First-principles data

## hydroxylated (111) surface of bixbyite-type Y$_2$O$_3$ with a bridging OH coverage of 3.1 nm⁻², surface Y atom (bonded to 5 O, and to Cl of the adsorbate; 1.5 Å below the adsorbate-free surface's top heavy atom; one of 3 alike) beside reacted SiMe3Cl (split into C3H9Si (on O) and Cl (on Y)), coverage 0.52 per nm²
HSE06 ΔSCF on r2SCAN+rVV10 geometries results
remark: its lab check passed, but had no case like this; other products may be lower; less sure for a transition metal in a compound
binding energy offset of the yttrium 3d5/2 photoemission peak from the substrate's own peak: 0.49 eV